First-principles data

We ran HSE06+D3(BJ) on Sn4S5Te3 (space group P3m1) (-1% uniaxial strain along [1-100]) and found that its theoretical energy band gap is 0.0 eV.